At the SevenNet-0 (machine-learned potential) level, the (001) surface of orthorhombic TiNiSi in Pnma, orthorhombic (slab thickness = 3.5 Å) shows a surface energy γ of 2.10 J/m2. At the PET-OMAD-S (machine-learned potential) level, the (010) surface of monoclinic Li2TaSbN4 in C2/m, monoclinic (slab thickness = 4.6 Å) shows a surface energy γ of 2.18 J/m2. According to PBEsol, the (001) surface of B20 cobalt monosilicide (slab thickness = 11.0 Å) has a surface energy γ of 2.26 J/m2. According to LDA, the (100) surface of Si2CGe in Pmn21 (5.2 Å film) (remark: doubtful: it includes the strain energy of another functional's geometry) has a surface energy γ of 1.53 J/m2. At the RPBE level, the (11-20) surface of hexagonal HfZrN2 in P-6m2, hexagonal (slab thickness = 9.4 Å) (remark: doubtful: it includes the strain energy of another functional's geometry) shows a surface energy γ of 2.28 J/m2. According to PBE, the (100) surface of tetragonal Ir2Pd in I4/mmm, tetragonal (slab thickness = 5.5 Å) has a surface energy γ of 2.50 J/m2. At the r2SCAN level, the (001) surface of Ruddlesden-Popper Sr2MnO4 (slab thickness = 12.5 Å) (remark: not the ground state; doubtful: it includes the strain energy of another functional's geometry) shows a surface energy γ of 0.67 J/m2. At the PET-OMat-S (machine-learned potential) level, the (11-20) surface of trigonal Be2YNbSi2 in P-3m1, trigonal (slab thickness = 7.5 Å) shows a surface energy γ of 1.60 J/m2.